First-principles data

At the r²SCAN level, Sr4Ag2O (space group I4/mmm) shows a resistivity times mean free path along worst axis of 63.7 ×10⁻¹⁶ Ω m².